Simulation summary

Within DFT-r2SCAN, the (1 0 0) surface plane of Ru₄Cu₃Al₃ (space group C2/m, No. 12) (7.3 Å film) (remark: doubtful: the cells may differ in a second way, such as a distortion that only some of them made, so their differences needn't come from the stated change) is found to have a surface energy σ of 1.50 J/m^2.
Within PET-OMat-S (machine-learned potential), the (0 0 1) surface plane of TiGeSi (space group C2/c, No. 15) (10.9 Å film) is found to have a surface energy σ of 1.47 J/m^2.
Within DFT-PBE, the (1 0 0) surface plane of VCrPt₄ (space group C2/m, No. 12) (4.2 Å film) (remark: not the ground state) is found to have a surface energy σ of 2.05 J/m^2.
Within optB88-vdW, the (0 0 1) surface plane of rock salt scandium nitride (space group Fm3̄m, No. 225) (13.6 Å film) (remark: doubtful: it includes the strain energy of another functional's geometry) is found to have a surface energy σ of 1.54 J/m^2.
Within PET-OMat-S (machine-learned potential), the (0 1 0) surface plane of Na₂CdSnSe₄ (space group C2/m, No. 12) (9.9 Å film) is found to have a surface energy σ of 0.27 J/m^2.
In experiments on TiO2 (rutile, P42/mnm), the mean surface energy is 2.2 J/m² (calorimetry). Within DFT-PBEsol, the (0 0 1) surface plane of rutile (titanium dioxide) (4.5 Å film) (remark: doubtful: it includes the strain energy of another functional's geometry) is found to have a surface energy σ of 2.10 J/m^2.
Within rVV10, the (0 1 0) surface plane of CaHfSi₂ (space group Amm2, No. 38) (10.0 Å film) (remark: doubtful: it includes the strain energy of another functional's geometry) is found to have a surface energy σ of 1.58 J/m^2.
The (112̄0) surface plane of EuSrAsI (space group R3m, No. 160) (8.9 Å film) was studied in DFT-PBEsol, where its surface energy σ equals 0.70 J/m^2.
Within RPBE, the (1 1 1) surface plane of L12 Pt₃Mn (space group Pm3̄m, No. 221) (9.1 Å film) (remark: doubtful: it includes the strain energy of another functional's geometry) is found to have a surface energy σ of 1.39 J/m^2.
Within PET-OMat-S (machine-learned potential), the (1 1 0) surface plane of CrFeCoSi (space group F4̄3m, No. 216) (8.0 Å film) is found to have a surface energy σ of 2.09 J/m^2.
The (1 1 0) surface plane of PtSn4-type IrSn₄ (5.6 Å film) was studied in DFT-PBE, where its surface energy σ equals 0.49 J/m^2.
The (1 0 0) surface plane of alpha-cristobalite-like carbon dioxide (space group P4₁2₁2, No. 92) (8.0 Å film) was studied in MACE-MPA-0 (machine-learned potential), where its surface energy σ equals -0.05 J/m^2.
Within DFT-PBEsol, the (1 0 0) surface plane of MoAs₂ (molybdenum diarsenide) (space group C2/m, No. 12) (15.8 Å film) is found to have a surface energy σ of 1.34 J/m^2.
The (010) surface of VWSi4 (space group Cmmm) (3.9 Å film) was studied in PBE+rVV10L (remark: doubtful: it includes the strain energy of another functional's geometry), where its surface energy σ equals 2.54 J/m^2.
Within DFT-r2SCAN, the (112̄0) surface plane of AlN (aluminum nitride) (7.8 Å film) (remark: doubtful: it includes the strain energy of another functional's geometry) is found to have a surface energy σ of 2.49 J/m^2.
Within DFT-PBEsol, the (1 0 0) surface plane of GaAl₂P₂N (space group Imm2, No. 44) (3.6 Å film) is found to have a surface energy σ of 0.81 J/m^2.
Measurements on Cu (Fm-3m) find a mean surface energy of 1.67 J/m² (near melting point). Within SevenNet-l3i5 (machine-learned potential), the (1 1 0) surface plane of Cu (copper) (8.7 Å film) is found to have a surface energy σ of 1.64 J/m^2.
The (1 0 0) surface plane of orthorhombic SRO (11.0 Å film) was studied in MACE-MPA-0 (machine-learned potential), where its surface energy σ equals 1.12 J/m^2.
Within MACE-MPA-0 (machine-learned potential), the (1 0 0) surface plane of TiIrO₄ (space group Cmmm, No. 65) (12.8 Å film) is found to have a surface energy σ of 1.05 J/m^2.
Within DFT-PBEsol, the (0 0 1) surface plane of CoSbS (cobalt antimony sulfide) (space group P2₁3, No. 198) (8.6 Å film) is found to have a surface energy σ of 1.06 J/m^2.
Within DFT-PBE, the (100) surface of La3Pb7 (space group Cmmm) (7.1 Å film) (remark: doubtful: it includes the strain energy of another functional's geometry) is found to have a surface energy σ of 0.62 J/m^2.
The (0 1 0) surface plane of ZrPtGe₂ (space group Pmn2₁, No. 31) (18.6 Å film) was studied in r2SCAN+SOC (remark: doubtful: it includes the strain energy of another functional's geometry), where its surface energy σ equals 1.17 J/m^2.
Within DFT-PBEsol, the (1 1 0) surface plane of Hf₂TiC₂O (space group I4/mmm, No. 139) (4.5 Å film) is found to have a surface energy σ of 1.72 J/m^2.
Within DFT-PBE, the (0 1 0) surface plane of HfZrSi₂ (space group P2₁/m, No. 11) (3.8 Å film) is found to have a surface energy σ of 1.89 J/m^2.